DFT results

compound	space group	case	theory	result
WTiSiGe	Pmm2	neutral Ge vacancy (next to 2 Ge, 4 Si, 4 Ti and 2 W), 32-atom cell	r²SCAN+rVV10	N(E) within ~0.4 eV of E_F 0.487 states/eV per atom
Nb5W3C8	I4/mmm	-	LAK	N(E) within ~0.4 eV of E_F 0.382 states/eV per atom
Hf4N3	R3m	neutral Hf monovacancy (site 1 of 4), 28-atom supercell	DFT (r2SCAN)	N(E) within ~0.4 eV of E_F 0.357 states/eV per atom
TiWTaC3	Imm2	-	DFT (PBE)	N(E) within ~0.4 eV of E_F 0.354 states/eV per atom
HfNbCN	R3m	B substituting for C, under +1.5% of biaxial strain in the (0001) plane, 1 in 7	DFT (PBEsol)	N(E) within ~0.4 eV of E_F 0.326 states/eV per atom
HfZr3CN3	Amm2	-	optB86b-vdW	N(E) within ~0.4 eV of E_F 0.277 states/eV per atom
α-Ti	P63/mmc	Hf substituting for Ti, 6.25% Hf	DFT (r2SCAN)	N(E) within ~0.4 eV of E_F 0.990 states/eV per atom
HfTi2N3	P-3m1	neutral Hf monovacancy, 24-atom supercell	DFT (PBE)	N(E) within ~0.4 eV of E_F 0.355 states/eV per atom
AuInTe2	R3m	In-site Si, dopant: Si, 25%	DFT (PBE)	N(E) within ~0.4 eV of E_F 0.274 states/eV per atom
orthorhombic tungsten(IV) telluride	-	-	optB86b-vdW	N(E) within ~0.4 eV of E_F 0.294 states/eV per atom
WSn3S8	R-3m	-	DFT (PBE)	N(E) within ~0.4 eV of E_F 0.395 states/eV per atom; Voigt–Reuss–Hill shear modulus 21.10 GPa; E_VRH 52.55 GPa; elastic modulus C11 54.89 GPa; elastic modulus C12 20.06 GPa; elastic modulus C13 17.92 GPa
IrPt2Pd2Ni3Si4	Pm	-	DFT (PBE)	N(E) within ~0.4 eV of E_F 0.297 states/eV per atom; energy of mixing ΔE_mix (reference states: Pt3Pd2Ni3Si4 and Ir3Pd2Ni3Si4, both in space group Pm) -11.17 meV per atom
dhcp aluminium	P63/mmc	neutral monovacancy (site 2 of 2), 36-atom supercell	SCAN	N(E) within ~0.4 eV of E_F 0.399 states/eV per atom
NbMnSi	P-62m	-	DFT (PBEsol)	N(E) within ~0.4 eV of E_F 0.758 states/eV per atom; electron spin polarization in an energy window around E_F 19.19 %; largest atomic spin magnetic moment 0.694 μ_B
Ti2ZrCN2	P3m1	N-site B (next to 6 Ti), dopant: B, 25%	DFT (r2SCAN)	N(E) within ~0.4 eV of E_F 0.304 states/eV per atom
Ti4MoN5	C2/m	-	DFT (r2SCAN)	N(E) within ~0.4 eV of E_F 0.390 states/eV per atom
ReWS2Se2	P-6m2	-	optB88-vdW	N(E) within ~0.4 eV of E_F 0.374 states/eV per atom
elemental ruthenium	-	neutral monovacancy, 36-atom supercell	DFT (r2SCAN)	N(E) within ~0.4 eV of E_F 0.846 states/eV per atom
FeB-type titanium monosilicide	-	-	DFT (r2SCAN)	N(E) within ~0.4 eV of E_F 0.371 states/eV per atom
CSi3	P3m1	neutral C self-interstitial, 36-atom supercell	DFT (LDA)	N(E) within ~0.4 eV of E_F 0.186 states/eV per atom
TiMo3C2N2	P-3m1	-	DFT (LDA)	N(E) within ~0.4 eV of E_F 0.372 states/eV per atom
Y2AlSi2	Immm	Al-site In, dopant: In, 14.3%	DFT (PBEsol)	N(E) within ~0.4 eV of E_F 0.429 states/eV per atom
TiVO4	Cmcm	-	DFT (PBE)	N(E) within ~0.4 eV of E_F 0.440 states/eV per atom; electron spin polarization in an energy window around E_F 57.04 %
MgYAg	P31m	Y-site Zr, substituted fraction x = 1/9	DFT (r2SCAN)	N(E) within ~0.4 eV of E_F 0.802 states/eV per atom